{"formula": "Zr2PdAl3", "sg": "P63/mmc", "xc": "GAM", "remark": "doubtful: it includes the strain energy of another functional's geometry", "formation enthalpy [eV atom⁻¹]": -0.68}
{"formula": "V12Ga2NiPd", "sg": "Fm-3", "xc": "r2SCAN meta-GGA", "formation enthalpy [eV atom⁻¹]": -0.20}
{"formula": "MgVN2", "sg": "R-3m", "xc": "r2SCAN+D3(BJ)-ATM", "remark": "doubtful: it includes the strain energy of another functional's geometry", "formation enthalpy [eV atom⁻¹]": -1.22}
{"formula": "Ca2Zn4AlSn3", "sg": "C222", "xc": "DFT (PBEsol)", "remark": "doubtful: it relaxed to a cell whose proportions differ from the given one's by over 8%", "formation enthalpy [eV atom⁻¹]": -0.29}
{"formula": "HfZr3Ti2S4Se8", "sg": "P1", "xc": "r2SCAN+D3(BJ)", "formation enthalpy [eV atom⁻¹]": -1.57}
{"formula": "ordered PbSnS0.5Te0.25Se1.25", "sg": "Pm", "xc": "vdW-DF3-opt1", "formation enthalpy [eV atom⁻¹]": -0.51}
{"formula": "InNbO3", "sg": "R-3", "xc": "mBEEF", "remark": "doubtful: it includes the strain energy of another functional's geometry", "formation enthalpy [eV atom⁻¹]": -2.32}
{"formula": "ZrS2Br2", "sg": "C2/m", "xc": "SevenNet-0+D3(BJ) (machine-learned potential)", "formation enthalpy [eV atom⁻¹]": -1.37}
{"formula": "TaMo6", "sg": "R-3", "xc": "OFR2", "remark": "doubtful: it includes the strain energy of another functional's geometry", "formation enthalpy [eV atom⁻¹]": -0.06}
{"formula": "Hf2ReS3Se2Te", "sg": "Cm", "xc": "r2SCAN+rVV10", "formation enthalpy [eV atom⁻¹]": -1.09}
{"formula": "Ti3Pt2NiGe3", "sg": "P3m1", "xc": "DFT-LDA", "remark": "doubtful: it includes the strain energy of another functional's geometry", "formation enthalpy [eV atom⁻¹]": -0.82}
{"formula": "CaMg2Rh", "sg": "Pnma", "xc": "optPBE-vdW", "remark": "doubtful: it includes the strain energy of another functional's geometry", "formation enthalpy [eV atom⁻¹]": -0.43}
{"formula": "TlHgInBrCl5", "sg": "P1", "xc": "DFT-LDA", "remark": "doubtful: it relaxed to a cell whose proportions differ from the given one's by over 8%", "formation enthalpy [eV atom⁻¹]": -1.18}
{"formula": "PdAgS4", "sg": "P2/c", "xc": "vdW-DF-cx", "remark": "doubtful: it includes the strain energy of another functional's geometry", "formation enthalpy [eV atom⁻¹]": -0.21}
{"formula": "BaMo2WSe3", "sg": "P21/m", "xc": "vdW-DF-cx", "remark": "doubtful: it includes the strain energy of another functional's geometry", "formation enthalpy [eV atom⁻¹]": -0.81}
{"formula": "LaScRu2O6", "sg": "R3", "xc": "DFT (PBEsol)", "formation enthalpy [eV atom⁻¹]": -2.10}
{"formula": "SrRuZnP", "sg": "P4/nmm", "xc": "vdW-DF2", "remark": "doubtful: it includes the strain energy of another functional's geometry", "formation enthalpy [eV atom⁻¹]": -0.61}
{"formula": "Co23B6", "sg": "Fm-3m", "xc": "r2SCAN+rVV10", "remark": "doubtful: it includes the strain energy of another functional's geometry", "formation enthalpy [eV atom⁻¹]": -0.11}
{"formula": "Sc5Sb4Te", "sg": "I4/m", "xc": "MACE-MPA-0 (machine-learned potential)", "formation enthalpy [eV atom⁻¹]": -1.00}
{"formula": "ZrV2Te6", "sg": "C2/m", "xc": "HSE06+D3(BJ)", "remark": "doubtful: it includes the strain energy of another functional's geometry", "formation enthalpy [eV atom⁻¹]": -0.66}
{"formula": "Sc2Co3Al", "sg": "R-3m", "xc": "mBEEF", "remark": "doubtful: it includes the strain energy of another functional's geometry", "formation enthalpy [eV atom⁻¹]": -0.37}
{"formula": "RhSbO4", "sg": "I41md", "xc": "r2SCAN meta-GGA", "formation enthalpy [eV atom⁻¹]": -1.30}
{"formula": "Al2SiO5", "sg": "Cmcm", "xc": "DFT (PBEsol)", "formation enthalpy [eV atom⁻¹]": -2.93, "measured": "Al2SiO5 (phase not stated): formation enthalpy = -619.5 kcal/mol (298 K)"}
{"formula": "ordered In0.2Al0.8As0.2Sb0.2P0.6", "sg": "Cm", "xc": "HSE06 hybrid DFT", "formation enthalpy [eV atom⁻¹]": -0.52}
{"formula": "HfNi2Ga", "sg": "Fm-3m", "xc": "r2SCAN meta-GGA", "formation enthalpy [eV atom⁻¹]": -0.58}
{"formula": "Nb4VMn5", "sg": "P4/mmm", "xc": "HSE06 hybrid DFT", "remark": "doubtful: it includes the strain energy of another functional's geometry", "formation enthalpy [eV atom⁻¹]": 0.54}
{"formula": "RhNiAl2", "sg": "P4/mmm", "xc": "r2SCAN meta-GGA", "formation enthalpy [eV atom⁻¹]": -0.87}
{"formula": "Ca2Bi3", "sg": "C2/m", "xc": "SCAN+rVV10", "remark": "doubtful: it includes the strain energy of another functional's geometry", "formation enthalpy [eV atom⁻¹]": -0.70}
{"formula": "ordered BiAl0.25Ga0.75O3", "sg": "P2", "xc": "DFT (PBEsol)", "formation enthalpy [eV atom⁻¹]": -1.76}
{"formula": "LaYSeS", "sg": "R3m", "xc": "HSE06 hybrid DFT", "remark": "doubtful: it includes the strain energy of another functional's geometry", "formation enthalpy [eV atom⁻¹]": -2.20}
{"formula": "K2HgTe2", "sg": "C2/m", "xc": "HSE06 hybrid DFT", "remark": "doubtful: it includes the strain energy of another functional's geometry", "formation enthalpy [eV atom⁻¹]": -0.85}
{"formula": "Mg2LaPt2", "sg": "I4/mmm", "xc": "DFT-LDA", "remark": "doubtful: it includes the strain energy of another functional's geometry", "formation enthalpy [eV atom⁻¹]": -0.86}